Computed values

formula & symmetry & theory & result \\
\hline
La2CoPtGe4 & Amm2 & DFT (r2SCAN) & Fermi-level density of states g(EF) in the presence of SOC 0.41 per eV per atom \\
trigonal calcium bromide chloride & P3m1 & r2SCAN+rVV10 & valence-band separation Ev1 − Ev2 0.10 eV \\
Ni3FeSn2(PO4)6 & R3 & r2SCAN+U & ħω_p 0.40 eV; square root of the mean-square Fermi velocity 0.49 ×10⁵ m/s; bulk resistivity × electron mean free path 170 ×10⁻¹⁶ Ω m²; minimum plasma energy ħω_p 0.38 eV; maximum Drude plasma frequency 0.41 eV; ρ0λ along the best axis 163 ×10⁻¹⁶ Ω m² \\
monoclinic Zn3Pt4Zr2 & C2/m & DFT (r2SCAN) & R(450 nm) 50 %; R(550 nm) 51 %; R(633 nm) 57 %; R(650 nm) 57 % \\
monoclinic C16H10Se4 & P21/c & r2SCAN+rVV10 shifted to the HSE06 gap & long-wavelength index of refraction 2.19; optical permittivity ε_opt 4.79; refractive index n (λ = 589 nm) 2.38; long-wavelength Δn 0.523; optical birefringence at 589 nm 0.773; lowest photon energy with direct absorption coefficient α_dir ≥ 1 μm⁻¹ 1.90 eV \\
RbSrCoH6 & F-43m & DFT (r2SCAN) & DOS effective mass md* of the conduction band 2.1 m_0; Nc at 300 K 7.7e+19 cm^-3; energy separation between the two lowest conduction bands 1.98 eV; valence-band separation Ev1 − Ev2 0.00 eV \\
monoclinic K2Co(C2O4)2·6H2O & P21/c & r2SCAN+U+rVV10 & net magnetization 0.11 T \\
monoclinic SnSr2SbP & P21/m & r2SCAN+rVV10 & C44 20.8 GPa; C55 14.3 GPa; C66 9.7 GPa; C15 4.6 GPa; C25 -0.1 GPa; C35 -0.4 GPa \\